First-principles data

r²SCAN+rVV10 gives the reaction Zr-O + HBr → Zr-Br + H-O of one molecule with one Zr-O bond in amorphous Zr2Al2O7 (at one 2.19 Å bond picked as typical, with the attacked Zr bonded to 7 O, and the leaving O to 1 Al and 3 Zr at angles of 101°, 105° and 114° to the bond, in the product) (remark: a learned potential made the glass; other bonds change too; the attacked bond doesn't fully break) a separation between the Zr under attack and the departing O of 2.22 angstrom, a distance between the attacked Zr and the Br of the molecule of 2.70 angstrom, a distance between the Br of the molecule and the transferred H of 3.28 angstrom and a leaving O–transferred H separation of 1.02 angstrom.